DFT results

We ran r2SCAN on BaAuGa2Sn (Imm2) and found that its λ_dip (reflectance) is 480 nm and its reflectivity at the bottom of the spectral dip is 52 %.

We ran r2SCAN on BaAuAl2Sn (I4mm) and found that its λ_dip (reflectance) is 490 nm and its reflectivity at the bottom of the spectral dip is 53 %.

We ran r2SCAN on Sc4AsSe2 (Cmcm) and found that its λ_dip (reflectance) is 410 nm and its reflectivity at the bottom of the spectral dip is 25 %.

We ran r2SCAN on LaIrSn (Pnma) and found that its λ_dip (reflectance) is 560 nm and its reflectivity at the bottom of the spectral dip is 42 %.

We ran r2SCAN on LaRuH5 (P21/m) and found that its λ_dip (reflectance) is 610 nm and its reflectivity at the bottom of the spectral dip is 25 %.

We ran r2SCAN on RuSb (Pnma) and found that its λ_dip (reflectance) is 460 nm and its reflectivity at the bottom of the spectral dip is 38 %.

We ran r2SCAN on MgAgZn (Immm) and found that its λ_dip (reflectance) is 620 nm and its reflectivity at the bottom of the spectral dip is 69 %.

We ran r2SCAN on BaHgIn3 (I4mm) and found that its λ_dip (reflectance) is 580 nm and its reflectivity at the bottom of the spectral dip is 56 %.

When Sr2IrAgC (P4/mmm) is calculated with r2SCAN, the λ_dip (reflectance) is 390 nm and the reflectivity at the bottom of the spectral dip is 37 %.

When Ni3Ga2Al (P4/mmm) is calculated with r2SCAN, the λ_dip (reflectance) is 620 nm and the reflectivity at the bottom of the spectral dip is 35 %.

When Zr6Os7Al16 (Fm-3m) is calculated with r2SCAN, the λ_dip (reflectance) is 560 nm and the reflectivity at the bottom of the spectral dip is 53 %.

When BaRhAgSn2 (I-4m2) is calculated with r2SCAN, the λ_dip (reflectance) is 600 nm and the reflectivity at the bottom of the spectral dip is 36 %.

When CuS2 (R-3m) is calculated with r2SCAN, the λ_dip (reflectance) is 490 nm and the reflectivity at the bottom of the spectral dip is 14 %.

We ran r2SCAN on LaPtGe (I41md) and found that its λ_dip (reflectance) is 490 nm and its reflectivity at the bottom of the spectral dip is 35 %.

We ran r2SCAN on ScGe (Pnma) and found that its λ_dip (reflectance) is 730 nm and its reflectivity at the bottom of the spectral dip is 42 %.

We ran r2SCAN on Sr2ZnAl4Si3 (P-4m2) and found that its λ_dip (reflectance) is 660 nm and its reflectivity at the bottom of the spectral dip is 54 %.

We ran r2SCAN on Sr2Ag3AuSn4 (P-4m2) and found that its λ_dip (reflectance) is 540 nm and its reflectivity at the bottom of the spectral dip is 36 %.

We ran r2SCAN on AgCuSe (C2/m) and found that its λ_dip (reflectance) is 570 nm and its reflectivity at the bottom of the spectral dip is 30 %.

When CaRhSn (P4/nmm) is calculated with r2SCAN, the λ_dip (reflectance) is 490 nm and the reflectivity at the bottom of the spectral dip is 43 %.

When CaNiCN (P4/nmm) is calculated with r2SCAN, the λ_dip (reflectance) is 610 nm and the reflectivity at the bottom of the spectral dip is 31 %.

We ran r2SCAN on TiW2Mn (F-43m) and found that its λ_dip (reflectance) is 420 nm and its reflectivity at the bottom of the spectral dip is 50 %.

When AgTe2 (Pnnm) is calculated with r²SCAN+rVV10, the λ_dip (reflectance) is 720 nm and the reflectivity at the bottom of the spectral dip is 33 %.

When Sr3PtIn3Ge2 (P-62m) is calculated with r2SCAN, the λ_dip (reflectance) is 430 nm and the reflectivity at the bottom of the spectral dip is 44 %.

When ScMgCu4In2 (P4/mmm) is calculated with r2SCAN, the λ_dip (reflectance) is 430 nm and the reflectivity at the bottom of the spectral dip is 46 %.